Calculated properties

Crystal & System & Theory & Remark & ¹⁷O quadrupolar coupling constant C_Q [MHz] & EFG asymmetry parameter η \\
\hline
InGaZnO₄ (amorphous, low density, 4.75 g/cm³) & O atom (bonded to 1 In, 1 Ga and 1 Zn; 3.01 Å from the defect) at an O vacancy holding one H (charge +1; as H on metal; the missing O was bonded to 2 In and 1 Ga; nearest metals Ga at 1.9 Å, In at 2.1 Å, In at 2.5 Å, Ga at 3.3 Å and In at 3.7 Å) & r²SCAN & such values missed their lab check; a learned potential made the glass & 5.77 & 0.35 \\